Computed values

InAl<sub>5</sub>N<sub>6</sub> (space group Cm, #8), Ga<sub>Al</sub> (site 4 of 5), sublattice concentration 1/10 | PET-OMat-S (machine-learned potential) | substitution energy 1.8 eV
Ta<sub>3</sub>WS<sub>8</sub>, two-dimensional crystal | GGA-PBE | mean distance to the nearest neighbour 2.453 Å | height between the outermost atoms 3.168 Å | lattice constant a 6.618 Å | mean distance from Ta to its 6 nearest neighbours 2.475 Å | mean distance from W to its 6 nearest neighbours 2.442 Å